Crystal & Symmetry & Case & Functional & Remark & Result & experiment \\
\hline
Hf$_2$TiSe$_6$ & P$\bar{3}$m1 & - & PBE+D3(BJ) & - & volume 23.0 Å³/atom & - \\
EuPdAl$_4$ & Pmma & - & PBE+U & - & lattice constant a 7.850 Å; lattice constant b 4.171 Å; lattice constant c 7.169 Å & - \\
SiC & P3m1 & - & r2SCAN+rVV10 & doubtful: it includes the strain energy of another functional's geometry & energy of formation 0.51 eV/atom & SiC (cubic, beta, F-43m): formation enthalpy -65.3 kJ/mol (298.15 K) \\
Ta$_3$NbS$_{10}$ & Pmm2 & - & PBEsol & - & density 4.732 g/cm³; mean distance to the nearest neighbour 2.349 Å; lattice constant a 4.721 Å; lattice constant b 4.808 Å; lattice constant c 14.78 Å; mean distance from the S site to its first shell of neighbours 2.409 Å & - \\
CdZnTe2 & R3m & - & PBE+D3(BJ) & - & computed smallest direct gap 0.763 eV & - \\
Ag & - & - & WC & - & mean Fermi velocity 13.83 10⁵ m/s & - \\
InGa$_2$AlSb$_4$ & R3m & - & r2SCAN+rVV10 & doubtful: the gap is so narrow that the bands may be inverted & hole mass (harmonic mean over directions) 0.062 m_e & - \\
InAl$_2$Sb$_3$ & P1 & +3% uniaxial strain along [001] & r2SCAN & - & mean electron mass 0.16 m_e & - \\
Mo3MnN4 & P2/m & - & PBEsol & - & density of states within about 0.2 eV of the Fermi level 0.576 states/eV per atom; spin polarisation near the Fermi level 0.83 %; largest spin moment on one atom 1.420 μB & - \\
Zn$_5$In & R32 & - & PBE & - & density of states within about 0.2 eV of the Fermi level 0.240 states/eV per atom & - \\
CsCl-type CsBr & Pm$\bar{3}$m & at 1.5 GPa & r2SCAN & - & computed smallest direct gap 5.327 eV & CsBr (CsCl type, Pm-3m) at ambient pressure: band gap 7.3 eV (mostly low-temperature values) \\
HfN & P6$_3$/mmc & - & PBEsol & without LO-TO splitting & top optical phonon 672 cm-1 & - \\